Calculated properties

## KErTe2 in R-3m
DFT-PBEsol results
magnetic moment: 0.71 μB per atom

## Y8C2Bi3Sb in Amm2
DFT-r2SCAN results
calculated energy band gap: 0.00 eV